- bare Co(0001), ordered monolayer of the alcohol C4H10O (R-OH → RO* + ½ H2, R = butyl), 3.81 molecules per nm², 1 per cell: BEEF-vdW on rev-vdW-DF2 geometries (remark: this kind of calculation missed its lab check; such changes were mostly too negative) change in work function on coating -1.69 eV
- Q³ α-cristobalite SiO2(101) surface (4.9 SiOH nm⁻²), band of the Mo-C stretch of C bonded to Mo and O (the lower in wavenumber of 2 such; one mode per cell) at the reacting site after the step Mo(CO)6 → Mo(CO)5* + CO, in-plane cell area of 1.6 nm²: PBEsol (remark: the product may have lower forms) mean length of the stretching bonds 2.026 Å
- silicon (100) surface, initially bare with p(2×2) buckled dimers, after adsorption of 5.1 × 10¹⁴ HBr molecules/cm², removal of one surface atom as SiBr4(g), surface area of 1.18 nm² per cell: rev-vdW-DF2//r2SCAN+rVV10 (remark: not checked against measurements; a rebuilt layer, which a real surface needn't reach; an upper bound) removal energy (at the easiest site found, with any ligands taken from the surface) 4.09 eV
- (NH2 + H)/AlN(10-10) at full coverage (one NH2 atop each surface Al, one H atop each surface N), band of the bend of NH bonded to three Al (the higher in wavenumber of 2 such; 2 modes per cell) at the reacting site before the step N-H* + HfCl4 → N-HfCl3* + HCl, in-plane cell area of 0.9 nm²: r2SCAN+rVV10 harmonic wavenumber of the band's lowest mode 1000 cm-1, harmonic wavenumber of the band's highest mode 1006 cm-1
- ferroelectric LiNbO3, nickel substitutional on lithium (Ni_Li), atoms exchanged with reservoirs of the pure elements: r2SCAN with HSE06 band edges (remark: not checked against measurements) formation energy with Fermi level in mid gap 1.63 eV, most stable charge with Fermi level in mid gap 1 e
- gas-phase dissociation WCl5(NEtMe) → WCl5 + NEtMe: ωB97M-V//ωB97X-D3(BJ) (remark: not checked against measurements) bond dissociation energy at 0 K 1.93 eV
- RuAl (Pm-3m), randomly placed Mo atoms on Al sites, 11.8 per 100 lattice sites, or 24% of the Al sites: PBEsol shortest distance from Mo to the nearest Mo 3.00 Å, shortest distance from Mo to the nearest Al 2.86 Å, shortest distance from Mo to the nearest Ru 2.46 Å, shortest distance from Al to the nearest Al 2.90 Å, shortest distance from Al to the nearest Ru 2.53 Å, shortest distance from Ru to the nearest Ru 2.94 Å
- amorphous Si3N4 surface with 4.3 NH2 nm⁻² and 4.3 NH nm⁻², reaction Mo(CO)6 → Mo(CO)5* + CO at a full inhibitor layer of CF3COOH (bound by CF3COOH + NH2* → C2O2F3* + NH3; 3.4 per nm²), 1.16 nm² slab cell, gas phase at 10 Pa: transition-state theory on optB88-vdW//r2SCAN+rVV10 (remark: not checked against measurements; from a constrained structure, not a true saddle; its edge-sharing tetrahedra may be unusually reactive; one patch of a glass that a learned potential made; the slab has a lower form; with estimated vibrations) log10 of the net rate per site in s⁻¹, ignoring competing reactions (150 °C) -14.3, log10 of the net rate per site in s⁻¹, ignoring competing reactions (250 °C) -11.6, log10 of the net rate per site in s⁻¹, ignoring competing reactions (350 °C) -9.8
- low-density amorphous structure of InGaZnO4 at 5.24 grams per cubic centimetre, In atom (neighbours O at 2.12, 2.15, 2.16 and 2.25 Å; H at 1.86 Å; nearest metal Zn at 2.97 Å; 1.86 Å from the defect) at an O vacancy holding one H (charge +1; as H on metal; the missing O was bonded to 2 In and 1 Zn; nearest metals In at 2.0 Å, In at 2.1 Å, Zn at 2.2 Å, Zn at 3.1 Å and Ga at 3.2 Å): LAK on r2SCAN geometries (remark: such values missed their lab check, which had only other elements; a learned potential made the glass) quadrupole coupling C_Q of ¹¹⁵In 221 MHz, field-gradient asymmetry η 0.20
- HfCp(NMe2)3 adsorbed on a free monolayer of MoS2, with one top S in 16 missing, undissociated, 0.72 molecules/nm²: RPBE-D3//r2SCAN+rVV10 (remark: not checked against measurements; the gap nearly closes, so it's sensitive to the cell and method) adsorption energy (negative if bound) -0.94 eV
- gas-phase dissociative ionization e⁻ + W(C2Me2)(CO)4 → W(CO)4⁺ + MeC≡CMe + 2 e⁻, C2Me2: 2-butyne: r2SCAN-D4//ωB97X-D3(BJ) (remark: not checked against measurements) thermochemical threshold energy at 0 K 10.84 eV
- rutile SnO2 (P42/mnm), vacancy of O next to a vacancy of Sn, charge -1, spin 1/2, about C1 symmetry, nucleus: O with 2 Sn at 2.07 to 2.09 Å, with the most spin: HSE06 net p spin on the atom (in its PAW sphere) 0.727 electrons
- amorphous In-Ga-O with In:Ga = 3:1, In atom (bonded to 6 O; 3.21 Å from the defect) at an O vacancy (charge +2; the missing O was bonded to 1 In and 2 Ga; nearest metals Ga at 2.0 Å, Ga at 2.1 Å, In at 2.2 Å, Ga at 3.2 Å and In at 3.2 Å): r2SCAN (remark: such values missed their lab check, which had only other elements; a learned potential made the glass) quadrupole coupling C_Q of ¹¹⁵In -242 MHz, field-gradient asymmetry η 0.26
- 4H-CSi, boron substitutional on silicon paired with a fluorine substitutional on carbon (B_Si–F_C), 4H phase, q = +2, Si and C lattice sites with 4 Si–C distances of 1.88–1.89 Å and 4 C–Si distances of 1.88–1.90 Å, respectively: r2SCAN Bader charge of Si (mean over 3 atoms 3.8 Å from the defect's centre) 2.72 e, Bader charge of C (mean over 2 atoms 3.8 Å from the defect's centre) -2.73 e, Bader charge of C (mean over 2 atoms 4.0 Å from the defect's centre) -2.73 e
- an adlayer of (CH3)3CN on N-terminated ε-TaN(10-11), 1.96 nm² cell: r2SCAN+rVV10//rev-vdW-DF2 (remark: not checked against measurements; a forced packing, past saturation) mean formation energy per adsorbate (4.1 per nm², against CH4(g), NH3(g) and H2(g)) 1.76 eV
- cubic O3SrTi (#221), nickel substitutional on titanium (Ni_Ti): r2SCAN with HSE06 band edges (remark: this method missed its lab check on levels) zero phonon line (electron capture at charge 0) 1.84 eV, relaxation energy (electron capture at charge 0) 0.93 eV, mean phonon energy (electron capture at charge 0) 79 meV, lower bound on the Huang Rhys factor (electron capture at charge 0) 11.8, classical barrier to nonradiative capture (electron capture at charge 0) 0.22 eV, emission width at 300 K (electron capture at charge 0) 0.67 eV
- interstitial molecular O2 in amorphous In2O3, site by a void, relaxed structure for q = 0: triplet O2, zero metal coordination on each O: r2SCAN (remark: a learned potential made the glass; not checked against measurements, and a related check on crystals missed; one site in one model) transition level below conduction band (0/-1) -0.52 eV
- pair of neutral S and Kr atoms in vacuum, head-on impact, CM-frame energies, lowest electronic state obtained: scalar-relativistic CCSD(T) (remark: not checked against measurements) distance of closest approach (at 1000 eV) 0.525 Å
- gaseous WHCl2, name: dichlorohydridotungsten: ωB97M-V//ωB97X-D3(BJ) ground-state spin multiplicity 4
- tetragonal P4mm BaTiO3(001) ferroelectric capacitor with Al(001) electrodes under short-circuit boundary conditions, 16 cation planes thick, ending in TiO2 below and BaO above, fcc Al strained to fit the film, abrupt single-domain model, polarized toward the top interface, polarity named as it started: spin-polarized r2SCAN+rVV10 on geometries relaxed without spin (remark: the same calculation in HSE06 missed its lab check; the film lost most of its polarization as it relaxed; an electrode reconstructed; carriers spilled into the film in r2SCAN+rVV10, so barriers and fields reflect a pinned band edge, not the interface; rough, as the potential in the film isn't linear) electron barrier (interface that the polarization points away from) -0.19 eV, electron barrier (interface that the polarization points toward) -0.55 eV, hole barrier (interface that the polarization points away from) 2.34 eV, hole barrier (interface that the polarization points toward) 2.70 eV
- NiAl(110) surface without adsorbates, recoil ejection of Al from the surface, kick along the outward normal to the Al atom, which has 6 Al-Ni and 4 Al-Al bonds to the surface and is outermost, 0.92 nm² cell at 0 K, one trajectory after a recoil of 6.623 eV: r2SCAN molecular dynamics force pulling the Al back (at 72.89 fs) 0.87 eV/Å, force pulling the Al back (at 87.97 fs) 0.63 eV/Å
- gaseous Rh(iPr-amd)⁺, doublet, cation of: (N,N'-diisopropylacetamidinato)rhodium: ωB97X-D3(BJ) Rh-N distance (center to ligand) 1.924 Å, N-Rh-N angle 67 degrees
- H atom loss from gaseous GaHF2 to form GaF2: r2SCAN-D4//ωB97X-D3(BJ) (remark: not checked against measurements) bond dissociation energy at 0 K 3.27 eV
- YAl3N4 (yttrium aluminum nitride) (#8), tungsten substitutional on yttrium (W_Y), alloy with ordered site occupancies: r2SCAN with HSE06 band edges (remark: spin-orbit coupling matters here, and is left out; less sure for a partly filled d or f shell; the host's gap may be too narrow) transition level above valence band (+2/+1) 2.29 eV, transition level below conduction band (+2/+1) 1.42 eV, transition level above valence band (+1/0) 2.99 eV, transition level below conduction band (+1/0) 0.72 eV
- In-Ga-Zn oxide (amorphous, 2:1:1 metal atomic ratio), O atom (bonded to 2 In and 2 Ga; 3.34 Å from the defect) at interstitial H (charge +1; as a hydroxyl; nearest metals In at 2.7 Å, In at 2.7 Å, In at 2.8 Å, In at 3.2 Å and Ga at 3.4 Å): HSE06 on r2SCAN geometries (remark: such values missed their lab check; a learned potential made the glass) quadrupole coupling C_Q of ¹⁷O -2.50 MHz
- a-Al2O3 with a surface OH coverage of 7.2 per nm², reaction C2H5S* + H2 → EtSH + H* at a full inhibitor layer of ethanethiol (bound by EtSH + OH* → C2H5S* + H2O; 4.5 per nm²), A = 1.11 nm² per cell: r2SCAN+rVV10 (remark: this method missed its lab check on layers' densities and losses; one patch of a glass that a learned potential made; the slab has a lower form) reaction energy (from the separated reactants to the adsorbed products) 0.62 eV, reaction energy (from the separated reactants to the separated products) 1.36 eV, desorption energy of the gaseous product 0.73 eV
- (Ca, Ti)-codoped w-AlN with Ca on 16.7% and Ti on 16.7% of cation sites, zero pressure, one Al32Ca8Ti8N48 SQS: LDA (remark: the same calculation in r2SCAN+rVV10 missed its lab check) optical permittivity perpendicular to c 5.62, optical permittivity along c 5.86
- the reaction hfac* → CHC(CF3)O* + CF3CO* on Rh(111), hfac: hexafluoroacetylacetonate: r2SCAN+rVV10//rev-vdW-DF2 (remark: the same calculation in rev-vdW-DF2 missed its lab check; the slab's lower magnetic state isn't used) activation barrier from the adsorbed reactant 0.78 eV
- reactant complex of the gas-phase oxidative addition Ir(acac)(CO) + H2O → IrH(acac)(OH)(CO), singlet; acac: acetylacetonate: PW6B95-D3(BJ)//ωB97X-D3(BJ) (remark: not checked against measurements) enthalpy at 298 K relative to the separated reactants -119.2 kJ/mol
- gas-phase dissociative ionization e⁻ + SeHPh → SePh⁺ + H + 2 e⁻: r2SCAN-D4//ωB97X-D3(BJ) (remark: not checked against measurements) thermochemical threshold energy at 0 K 11.09 eV
- H12Si108 model of a-Si:H with 10% H, one HF molecule, bottleneck of a single cell, Si11 ring, center 1.46 Å from nearest unperturbed host atom, min. contact H–H 1.22 Å: PBE0-D3(BJ) on r2SCAN+rVV10 geometries (remark: not checked against measurements; a learned potential made the glass; for the intact gas, which may also react with the glass; a lower path may be missing) barrier to permeation (highest point of the easiest path through the glass, relative to the free gas) 1.10 eV, barrier to diffusion (highest point of the easiest path through the glass, relative to the lowest site) 1.26 eV
- Si DB backed by three Si atoms near the Si(001)/Al2O3 interface, 0.5 Å into the Si from interface 2, the lower (001) face of Si against Al2O3, total charge 0, reaction: Si• + H2 → Si-H + H: RPBE + transition-state theory with a kT/h prefactor (remark: one path at one site in one model; the released atom ends up bonded, not free; the same calculation in HSE06 missed its lab check) log10 of the zero-point-corrected forward rate per second (at 125 °C) 1.2, log10 of the zero-point-corrected forward rate per second (at 400 °C) 6.2, log10 of the zero-point-corrected reverse rate per second (at 125 °C) 3.4, log10 of the zero-point-corrected reverse rate per second (at 400 °C) 7.5